Simulation summary

crystal  symmetry  method  specific surface energy [J/m2]
Zr6FeBi2(0001)  No. 189  DFT-r2SCAN  1.49